Simulation summary

Crystal & Symmetry & Method & n⊥c (λ = 589 nm) & Refractive index along the c axis at 589 nm \\
\hline
CaBi2O4 & R3m, No. 160 & r2SCAN shifted to the HSE06 gap & 2.45 & 2.46 \\